crystal & case & method & average Sn–O(carboxyl) bond length [angstrom] & mean Sn–O(aqua) distance [angstrom] & number of H-bonds donated by the solute to the outer waters & total number of HBs accepted from the outer solvating waters \\
\hline
[Sn(C3H3O4)(H2O)3]⁺(aq) & seesaw, singlet, ligand bound by 1 carboxyl O, protonated at carboxyl O; ligand, in any protonation state: malonate & B3LYP-D4/C-PCM with 12 explicit outer waters & 2.516 & 2.302 & 5 & 4 \\